MnCoB2 (No. 31); PET-OMat-S (machine-learned potential); E_form -0.42 eV atom⁻¹
Ni2GeSi (P21/m); DFT-LDA (remark: doubtful: it includes the strain energy of another functional's geometry); E_form -0.46 eV atom⁻¹
NbTi5C2N2 (No. 5); WC (remark: doubtful: it includes the strain energy of another functional's geometry); E_form -1.14 eV atom⁻¹
MgSe (No. 160); DFT-LDA; E_form -1.24 eV atom⁻¹; vs measured: MgSe (NaCl type (B1), Fm-3m): formation enthalpy -272 kJ/mol (298 K)
WS2 (No. 205); PET-OMat-S (machine-learned potential) (remark: doubtful: it includes the strain energy of another functional's geometry); E_form -0.15 eV atom⁻¹; vs measured: WS2 (hexagonal, P63/mmc): formation enthalpy -259.4 kJ/mol (298 K)
Ca4SnBi (No. 99); PET-MAD-S 1.6 (machine-learned potential); E_form -0.78 eV atom⁻¹
Co5Ni2SiGe3 (No. 187); GGA-PBE (remark: doubtful: it includes the strain energy of another functional's geometry); E_form -0.12 eV atom⁻¹
RuCu2Al3 (No. 42); GGA-PBEsol; E_form -0.19 eV atom⁻¹